DFT results

## intermetallic YNi₂In₅ (Immm)
r²SCAN results
wavelength (dip in reflectance): 480 nm
reflectance (dip in reflectance): 56 %

## cesium manganese hydride (Cs₃MnH₆) (Fm3̄m)
r²SCAN results
interband ε2 (3 eV): 0.39
interband ε2 (5 eV): 2.2

## BiTi4N2S (P-6m2)
r²SCAN results
shear modulus: 79.0 GPa
Young's modulus: 203 GPa
Poisson ratio: 0.29
density: 6.96 g/cm³
hydrostatic bulk modulus: 156 GPa
universal anisotropy index: 0.06

## SSi₃Th₄ (I4/mmm)
r²SCAN results
permittivity at 633 nm (ε1): 6.2
permittivity at 633 nm (ε2): 15